Calculated properties

At the r2SCAN level, La2Ni4AuP3 [P-4m2] shows an electronic density of states N(EF) with SO coupling of 0.51 per eV per atom.

According to r²SCAN+rVV10, PtV2Te6 [C2/m] has an electronic density of states N(EF) with SO coupling of 0.26 per eV per atom.

According to r2SCAN, Ti5NbPt6 [Cmmm] has an electronic density of states N(EF) with SO coupling of 0.72 per eV per atom and a cohesive energy including spin-orbit coupling of 5.96 eV/atom.

At the r2SCAN level, Nb4SnC2N [P-6m2] shows an electronic density of states N(EF) with SO coupling of 0.38 per eV per atom.

At the r2SCAN level, SrTaNbIr2 [I-4m2] shows an electronic density of states N(EF) with SO coupling of 0.57 per eV per atom.

According to r2SCAN, Cu4In3Sn [Pmm2] has an electronic density of states N(EF) with SO coupling of 0.30 per eV per atom.

According to r2SCAN, CaAu6In5 [C2/m] has an electronic density of states N(EF) with SO coupling of 0.39 per eV per atom.

According to r2SCAN, ScPtGaAl [Cmc21] has an electronic density of states N(EF) with SO coupling of 0.37 per eV per atom.

According to r2SCAN, PdPtCu2 [P4/mmm] has an electronic density of states N(EF) with SO coupling of 0.70 per eV per atom.

At the r²SCAN+rVV10 level, SrInSnBi [Pmmm] shows an electronic density of states N(EF) with SO coupling of 0.40 per eV per atom.

At the r2SCAN level, Ru3Ir5 [Pmm2] shows an electronic density of states N(EF) with SO coupling of 0.93 per eV per atom and a cohesive energy including spin-orbit coupling of 6.28 eV/atom.

At the r2SCAN level, MgHf2Co2Ir2Al [P-4m2] shows an electronic density of states N(EF) with SO coupling of 0.28 per eV per atom and a cohesive energy including spin-orbit coupling of 5.64 eV/atom.

At the r2SCAN level, CuHf4N3 [R-3m] shows an electronic density of states N(EF) with SO coupling of 0.25 per eV per atom and a cohesive energy including spin-orbit coupling of 6.71 eV/atom.

At the r2SCAN level, Hf4CNS2 [P-3m1] shows an electronic density of states N(EF) with SO coupling of 0.32 per eV per atom and a cohesive energy including spin-orbit coupling of 6.86 eV/atom.

At the r2SCAN level, Rh4Cu15Au [P4/mmm] shows an electronic density of states N(EF) with SO coupling of 0.64 per eV per atom.

At the r2SCAN level, Ni2PtSe4 [P-1] shows an electronic density of states N(EF) with SO coupling of 0.53 per eV per atom.

According to r2SCAN, PtAgB [R-3m] has an electronic density of states N(EF) with SO coupling of 0.10 per eV per atom.

According to r2SCAN, Ba2Rh3PtSb4 [P-4m2] has an electronic density of states N(EF) with SO coupling of 0.55 per eV per atom.

At the r2SCAN level, Fe2IrSi [Immm] shows an electronic density of states N(EF) with SO coupling of 0.44 per eV per atom and a cohesive energy including spin-orbit coupling of 5.36 eV/atom.

According to r2SCAN, Mg5Au4Ga [P4/mmm] has an electronic density of states N(EF) with SO coupling of 0.29 per eV per atom.

According to r²SCAN+rVV10, AgSb5 [Cmmm] has an electronic density of states N(EF) with SO coupling of 0.38 per eV per atom.

At the r²SCAN+rVV10 level, Sr6Bi2PSe [P21/c] shows an electronic density of states N(EF) with SO coupling of 0.28 per eV per atom.

At the r2SCAN level, Sr2Ir2In [Immm] shows an electronic density of states N(EF) with SO coupling of 0.49 per eV per atom.

At the r2SCAN level, La2Pt3SnGe4 [P-4m2] shows an electronic density of states N(EF) with SO coupling of 0.29 per eV per atom.